Computed values

Ga-substituted polar orthorhombic ZrO2 with Ga on 6.25% of cation sites and 1.56% of the O sites vacant to compensate it ((001) film, in-plane biaxial strain +2%, a single quasi-random Zr30Ga2O63 configuration, best (lowest) unconstrained path found for reversing P in 32 f.u.) was studied in r²SCAN+rVV10 (remark: not checked against measurements), where its barrier height for polarization switching equals 48.3 meV per formula unit.